Crystal & System & Functional & Remark & Result \\
\hline
TiN(111) capped by 1 ML O in the next-layer N positions, with one in three O bearing H & reaction O-H* + WCl5 → O-WCl4* + HCl, surface cell area 0.93 nm², p = 10 Pa & transition-state theory on r2SCAN+rVV10 & this method missed its lab check on sticking probabilities; a lower path may exist; other bonds change too & log10 of the reverse rate constant in s⁻¹ (250 °C) 9.4; log10 of the reaction probability per collision (250 °C) -0.4 \\
(NH$_{2}$ + H)/Si(100)-(2×1) (1 NH$_{2}$ and 1 H per dimer, all NH$_{2}$ on the same side of the row) & reaction N-H* + MoCl5 → N-MoCl4* + HCl, surface cell area 1.18 nm², p = 10 Pa & transition-state theory on r2SCAN+rVV10 & this method missed its lab check on sticking probabilities; a higher saddle may lie on the way; other bonds change too; the adsorbed by-product has given its proton to another atom; the saddle covers only part of the step; the saddle may be that of another motion & log10 of the reverse rate constant in s⁻¹ (250 °C) 9.3 \\
bare Pt(111) & reaction HfCl4 → HfCl3* + Cl* at a full inhibitor layer of aniline (bound by aniline → aniline*; 1.8 per nm²), 1.67 nm² cell, gas at 10 Pa & transition-state theory on rev-vdW-DF2//r2SCAN+rVV10 & not checked against measurements; from a constrained structure, not a true saddle; the top may be a constrained point on the way into the layer; with estimated vibrations & log10 of the reverse rate constant in s⁻¹ (250 °C) 4.1 \\
a-MoO$_{3}$ surface (4.1 OH nm⁻²) representing the native oxide of molybdenum & reaction [C2H5O]* + MoO2Cl2 → Cl* + [C2H5O]MoO2Cl at a full inhibitor layer of ethanol (bound by EtOH + OH* → C2H5O* + H2O; 3.4 per nm²), less one molecule per cell,, surface cell area 1.46 nm², p = 10 Pa & transition-state theory on HSE06-D3(BJ)//r2SCAN+rVV10 & not checked against measurements; from a constrained structure, not a true saddle; in the adsorbed product the ligand only bridges to the surface; one patch of a glass that a learned potential made; the constraint may raise the top; the products lie above the transition state; with estimated vibrations & log10 of the reverse rate constant in s⁻¹ (400 °C) 9.7 \\
bare Ru(0001) & reaction C3H8ClSi* + H2O → SiMe3Cl + OH* at a full inhibitor layer of chlorotrimethylsilane (bound by SiMe3Cl → SiC3H8Cl* + ½ H2; 2.5 per nm²), 1.57 nm² cell, gas at 10 Pa & transition-state theory on rev-vdW-DF2//r2SCAN+rVV10 & r2SCAN+rVV10 missed its lab check on layers' densities and losses; a barrierless path may exist; a higher saddle may lie on the way; other bonds change too; some of the layer's molecules broke further as it was packed & log10 of the reverse rate constant in s⁻¹ (250 °C) 3.4; log10 of the reaction probability per collision (250 °C) -3.5 \\
a-Al$_{2}$O$_{3}$ (F coverage: 7.2 nm⁻²) & reaction HfCl4 → HfCl3* + Cl*, surface cell area 1.11 nm², p = 10 Pa & transition-state theory on rev-vdW-DF2//r2SCAN+rVV10 & this method missed its lab check on sticking probabilities; an unconfirmed saddle; one patch of a glass that a learned potential made; the slab has a lower form; with estimated vibrations & log10 of the reverse rate constant in s⁻¹ (250 °C) 8.7 \\
amorphous Si3N4 with 4.3 NH2 and 4.3 NH per nm² & reaction [C2H5S2]* + Ru(tmm)(CO)3 → [C2H5S2]Ru(tmm)(CO)2* + CO (Ru(tmm)(CO)3 = tricarbonyl(trimethylenemethane)ruthenium) at a full inhibitor layer of 1,2-ethanedithiol (bound by ethanedithiol + NH2* → C2H5S2* + NH3; 3.4 per nm²), 1.16 nm² cell, gas at 10 Pa & transition-state theory on HSE06-D3(BJ)//r2SCAN+rVV10 & not checked against measurements; an unconfirmed saddle; its edge-sharing tetrahedra may be unusually reactive; one patch of a glass that a learned potential made; the reference layer relaxed to a lower form; the slab has a lower form; with estimated vibrations & log10 of the reverse rate constant in s⁻¹ (250 °C) 2.2; log10 of the reaction probability per collision (250 °C) -15.8 \\
clean Cu(100) & reaction Hf(NMe2)4 → C8H23HfN4* + H* (by C-H scission; Hf(NMe2)4 = tetrakis(dimethylamido)hafnium) at a full inhibitor layer of butanethiol (bound by BuSH → C4H9S* + ½ H2; 5.9 per nm²), less one molecule per cell,, surface cell area 1.01 nm², p = 10 Pa & transition-state theory on r2SCAN+rVV10 & not checked against measurements; a higher saddle may lie on the way; a product has no bond to the surface, and might desorb; the reference layer relaxed to a lower form; with estimated vibrations & log10 of the reverse rate constant in s⁻¹ (250 °C) -8.0 \\
clean W(110) & reaction C6H18NSi2* → CH2* + C5H16NSi2* at a full inhibitor layer of hexamethyldisilazane (bound by SiMe3(NHSiMe3) → Si2C6H18N* + ½ H2; 2.0 per nm²), A = 1.48 nm² per cell & transition-state theory on r2SCAN+rVV10 & this method missed its lab check on layers' densities and losses; some of the layer's molecules broke further as it was packed; the products may lie far above their lowest places; with estimated vibrations & log10 of the reverse rate constant in s⁻¹ (250 °C) 9.5 \\
methylated amorphous SiO$_{2}$ as a model for SiOCH, with 2.8 Si–CH$_{3}$ nm⁻² and 1.4 OH nm⁻² & reaction O-H* + SiH(NMe2)3 → O-SiH(NMe2)2* + HNMe2 (SiH(NMe2)3 = tris(dimethylamino)silane), surface cell area 1.45 nm², p = 10 Pa & transition-state theory on r2SCAN+rVV10 & this method missed its lab check on sticking probabilities; one patch of a glass that a learned potential made; the slab may have a lower form & log10 of the reverse rate constant in s⁻¹ (250 °C) 0.8 \\
bare Mo(110) & reaction Ru(tmm)(CO)3 → Ru(tmm)(CO)3* (between the inhibitors; Ru(tmm)(CO)3 = tricarbonyl(trimethylenemethane)ruthenium) at a full inhibitor layer of (dimethylamino)trimethylsilane (bound by SiMe3(NMe2) → SiC5H14N* + ½ H2; 2.0 per nm²), 1.54 nm² cell, gas at 10 Pa & transition-state theory on r2SCAN+rVV10 & not checked against measurements; from a constrained structure, not a true saddle; the inhibitors move aside, over an unknown barrier; the top may be a constrained point on the way into the layer; with estimated vibrations & log10 of the reverse rate constant in s⁻¹ (250 °C) -35.1; log10 of the reaction probability per collision (250 °C) -7.0 \\
w-CoO(0001) with a bridging OH density of 5.7 × 10¹⁴ cm⁻² (Co native oxide model) & reaction Ru(tmm)(CO)3 → C7H5O3Ru* + H* (by C-H scission, and then H2O leaves to the gas; Ru(tmm)(CO)3 = tricarbonyl(trimethylenemethane)ruthenium) at a full inhibitor layer of aniline (bound by aniline + OH* → C6H6N* + H2O; 3.6 per nm²), surface cell area 1.40 nm², p = 10 Pa & transition-state theory on r2SCAN+rVV10 & not checked against measurements; an upper limit; from a constrained structure, not a true saddle; other bonds change too; with estimated vibrations & log10 of the reverse rate constant in s⁻¹ (250 °C) 11.2 \\
θ-TaN(0001), with a full layer of NH in the places of the next N & reaction N-H* + MoO2Cl2 → N-MoOCl2(OH)*, 0.89 nm² cell, gas at 10 Pa & transition-state theory on r2SCAN+rVV10 & this method missed its lab check on sticking probabilities; a structure isn't fully relaxed; its electronic state is in doubt & log10 of the reverse rate constant in s⁻¹ (250 °C) -1.0 \\
unpassivated (111)-oriented CoSi$_{2}$ with a terminal Si-Co-Si trilayer & reaction [C4H9S]* + MoCl5 → Cl* + [C4H9S]MoCl4 at a full inhibitor layer of butanethiol (bound by BuSH → C4H9S* + H*; 3.6 per nm²), surface cell area 1.10 nm², p = 10 Pa & transition-state theory on rev-vdW-DF2//r2SCAN+rVV10 & not checked against measurements; each molecule is taken to wait as the bound ion; other bonds change too; with estimated vibrations & log10 of the reverse rate constant in s⁻¹ (400 °C) 4.4 \\
amorphous HfO2 with 6.7 OH per nm² & reaction Hf(NMe2)4 → HfC8H24N4(H)* (in which the surface's O-H bond parts, with what it took from the surface in brackets; Hf(NMe2)4 = tetrakis(dimethylamido)hafnium) at a full inhibitor layer of benzotriazole (bound by benzotriazole + OH* → C6H4N3* + H2O; 4.2 per nm²), 1.19 nm² cell, gas at 10 Pa & transition-state theory on rev-vdW-DF2//r2SCAN+rVV10 & not checked against measurements; a product has no bond to the surface, and might desorb; includes a rearrangement of the surface; one patch of a glass that a learned potential made; other bonds change too; the inhibitors move aside, over an unknown barrier; with estimated vibrations & log10 of the reverse rate constant in s⁻¹ (250 °C) -8.6 \\
hydroxylated monoclinic ZrO$_{2}$ ($\bar{1}$11) surface with a bridging OH density of 4.5 nm⁻² & reaction O-H* + Mo(cht)(CO)3 → O-Mo(CO)3(cht·H)* (Mo(cht)(CO)3 = tricarbonyl(cycloheptatriene)molybdenum), surface cell area 1.33 nm², p = 10 Pa & transition-state theory on ωB97M-V//r2SCAN+rVV10 & r2SCAN+rVV10 missed its lab check on sticking probabilities; a lower, reacted state exists & log10 of the reverse rate constant in s⁻¹ (250 °C) 7.6 \\
amorphous InGaZnO$_{4}$ with 6.9 OH per 100 Å² of surface & reaction Mo(PhEt)2 → Mo(PhEt)* + PhEt (Mo(PhEt)2 = bis(ethylbenzene)molybdenum), surface cell area 1.16 nm², p = 10 Pa & transition-state theory on rev-vdW-DF2//r2SCAN+rVV10 & this method missed its lab check on sticking probabilities; a lower path may exist; crowded by its periodic images; one patch of a glass that a learned potential made; the slab has a lower form & log10 of the reverse rate constant in s⁻¹ (250 °C) 2.0; log10 of the reaction probability per collision (250 °C) -9.0 \\
clean Rh(111) & reaction Ru(EtCp)2 → C14H17Ru* + H* (by C-H scission; Ru(EtCp)2 = bis(ethylcyclopentadienyl)ruthenium) at a full inhibitor layer of (dimethylamino)trimethylsilane (bound by SiMe3(NMe2) → SiC5H14N* + ½ H2; 2.0 per nm²), less one molecule per cell,, surface cell area 0.99 nm², p = 10 Pa & transition-state theory on rev-vdW-DF2//r2SCAN+rVV10 & not checked against measurements; its electronic state is in doubt; r2SCAN+rVV10's magnetism here may be an artefact; with estimated vibrations & log10 of the reverse rate constant in s⁻¹ (250 °C) 6.2; log10 of the reaction probability per collision (250 °C) -1.7 \\
clean Co(0001) & reaction C4H9S* → C4H9* + S* at a full inhibitor layer of butanethiol (bound by BuSH → C4H9S* + ½ H2; 6.1 per nm²), A = 1.47 nm² per cell & transition-state theory on rev-vdW-DF2//r2SCAN+rVV10 & r2SCAN+rVV10 missed its lab check on layers' densities and losses; other bonds change too; the products may lie far above their lowest places; with estimated vibrations & log10 of the reverse rate constant in s⁻¹ (250 °C) 12.6 \\